Simulation summary

Compound & Space group & Case & Functional & Remark & Result \\
\hline
sinoite (Si$_2$N$_2$O) & - & F–P complex (F$_{O}$–P$_{Si}$), charge -1, spin 1/2, about C1 symmetry, nucleus: Si with 1 O at 1.62 Å, 3 N at 1.71 to 1.74 Å and 1 P at 2.49 Å, 2.49 Å from the atom with the most spin & DD-PBE0 on HSE06 geometries & this charge is never the stable one & Voronoi spin population of the atom 0.088 electrons \\
alpha-quartz GeO$_2$ & No. 152 & Hf–vacancy complex (Hf$_{Ge}$–Va$_{Ge}$), charge -1, spin 1/2, about C1 symmetry, nucleus: Ge with 4 O at 1.73 to 1.85 Å, 2.73 Å from the atom with the most spin & DD-PBE0 on HSE06 geometries & the isotropic part lacks core polarization & isotropic ⁷³Ge hyperfine constant 9.02 MHz; ⁷³Ge dipolar hyperfine constant T (A∥ = a$_{iso}$ + 2T) 0.27 MHz \\
wurtzite ZnO & No. 186 & Au on the Zn site (Au$_{Zn}$), net charge +1, off-centre Au in the optimised geometry & DFT-r2SCAN & - & Au off-centering distance d$_{off}$ 0.62 Å \\
reaction Mo(PhEt)2(g) + 32 H2O(g) → Mo(s) + 16 CO2(g) + 42 H2(g) & - & PhEt: ethylbenzene & RPBE//rev-vdW-DF2 & this method missed its lab check, putting depositions too far uphill & electronic contribution to the reaction energy 13.50 eV; Gibbs reaction energy at 200 °C, all gases at 1 bar each -6.74 eV; Gibbs reaction energy at 300 °C, all gases at 1 bar each -9.41 eV; Gibbs reaction energy at 400 °C, all gases at 1 bar each -12.19 eV \\